{"formula": "CaCrTeO6", "sg": "P-31c", "xc": "r2SCAN", "magnetic moment [μB per atom]": 0.0}
{"formula": "BaMg3TiN4", "sg": "Cm", "xc": "r2SCAN", "refractive indices for light polarised (at θ = 6° from z and φ = 180° from x)": 2.394, "refractive indices for light polarised (along b)": 2.403, "refractive indices for light polarised (at θ = 84° from z and φ = 0° from x)": 2.470}